DFT results

Calculations on magnesium at the zinc position complexed with the zinc vacancy in wurtzite ZnO (charge -1, spin 1/2, about Cs symmetry, nucleus: Zn with 4 O at 1.93 to 2.00 Å, 2.0 Å from the atom with the most spin, mean of 2 alike) with DD-PBE0 on HSE06 geometries yield an eQV_zz/h (⁶⁷Zn) of 17.7 MHz and a local spin population from Voronoi analysis of 0.005 electrons.

Calculations on silver at the gallium position in ZnGaInO4 (P2/m, no. 10) (Ga and Zn ordered in rows, charge -1, spin 1/2, about Cs symmetry, nucleus: Zn with 5 O at 2.00 to 2.13 Å, 3.12 Å from the atom with the most spin, mean of 2 alike) with DD-PBE0 on HSE06 geometries yield an eQV_zz/h (⁶⁷Zn) of -10.4 MHz and a local spin population from Voronoi analysis of -0.002 electrons.